Crystal & Space group & Method & Average interband ε₂ between 800 and 2500 nm \\
\hline
Sc$_{6}$IrSn$_{2}$ & P$\bar{6}$2m, no. 189 & r²SCAN & 30 \\